Task: estimate the HSE06-D3(BJ)//r²SCAN+rVV10 result for the reaction B-O-H* + TiCl4 → B-O-TiCl3* + HCl (next cycle's ligand exchange; following O-H* + BCl3 → O-BCl2* + HCl and then O-BCl2* + H2O → O-BCl(OH)* + HCl and then O-BCl(OH)* + H2O → O-B(OH)2* + HCl; the grafted B is bonded to one O of the surface) on SiO2(101) (α-cristobalite, 4.9 single silanols/nm²) (1.63 nm² cell).
Answer: theoretical E_LUMO − E_HOMO of the thin slab before the step (surface states counted) 7.70 eV, position of the slab's highest filled level on the vacuum scale prior to the reaction step -8.97 eV, vacuum-aligned lowest empty level of the slab before the surface reaction -1.27 eV, theoretical thin-slab Eg at the TS including surface states 4.38 eV, theoretical thin-slab band gap with surface states for the product surface after any gaseous product has desorbed 4.61 eV and highest occupied level of the slab relative to the vacuum level after the reaction and removal of any gaseous product -8.67 eV